one-shot HSE06 on r2SCAN+rVV10 orbitals and geometries gives a freestanding (101)-oriented nonpolar Pbcn HfO2 thin film with a thickness of 8 cation layers (Miller indices referred to a 4.9 × 5.7 × 5.2 Å cell, 3 H2O adsorbed per 41 Å² surface cell on each side) (remark: not checked against measurements; sensitive to the arrangement of H; the k-mesh can miss a band edge) an ionisation energy (mean of both faces) of 7.54 eV, an electron affinity (mean of both faces) of 0.99 eV and a calculated band gap (counting any surface states) of 6.55 eV.